Computed values

ordered ZnS0.6Se0.2Te0.2 (Imm2, #44) by PBEsol+D3(BJ) → effective mass of electrons 0.12 m_0
Ge2SbScSe5 (P3m1, #156), two-dimensional structure, 1-layer-thick film by rev-vdW-DF2 → effective mass of electrons 0.68 m_0
ordered YTa0.5Nb0.5O4 (P1, #1) by GGA-PBEsol → effective mass of electrons 1.44 m_0
Ge2Li8O7S (Pm, #6) by rSCAN → effective mass of electrons 0.57 m_0
Ga4AlP5 (Imm2) by GGA-PBE (remark: doubtful) → effective mass of electrons 0.34 m_0
Al2Ga3InN6 (P31m, #157) by PBEsol+D3 → effective mass of electrons 0.21 m_0
Li2O6Si2Zn (P2, #3) by GGA-PBE → effective mass of electrons 0.53 m_0
Pb3SSeTe (I4mm, #107) by GGA-PBE → effective mass of electrons 0.43 m_0